Calculated properties

At the PET-OMat-S (machine-learned potential) level, rhombohedral CdHg3ZnSe5 (No. 160) shows a K0 of 43 GPa. At the revTPSS level, tetragonal BaRuNiGe2 (No. 119) shows a ΔEf of -0.48 eV per atom. At the hybrid DFT (HSE06) level, RbCs2As (Fm-3m) shows a ΔEf of -0.22 eV per atom. At the MGGAC level, Mg2SSe (P-4m2) shows a computed band gap of 4.16 eV. At the DFT (PBEsol) level, rhombohedral Zr3C2 (No. 166) shows a density of electronic states g(E) within roughly 0.2 eV on either side of the Fermi level of 0.401 states/eV per atom, a direction-averaged Drude plasma frequency of 3.006 eV, an in-plane Drude plasma frequency of 3.382 eV, a Drude plasma frequency for light polarized along c of 2.058 eV, a product of resistivity and electron mean free path, averaged over directions of 21.97 10⁻¹⁶ Ω m² and a bulk resistivity × MFP, basal plane of 17.59 10⁻¹⁶ Ω m². At the DFT (r2SCAN) level, monoclinic lutetium titanate (Lu2Ti2O7) (No. 12) (uniaxial strain ∥ [001]: -3%) shows a volume of 14.0 Å³ per atom. According to hybrid DFT (HSE06), orthorhombic Y2IrSi (No. 38) has a volume of 22.0 Å³ per atom. According to DFT (r2SCAN), trigonal In2GaN3 (No. 164) (uniaxial strain ∥ [0001]: -0.75%) has a strain-induced change in total energy of 0.810 meV/atom and a uniaxial stress σ (positive in tension) of -2.894 GPa.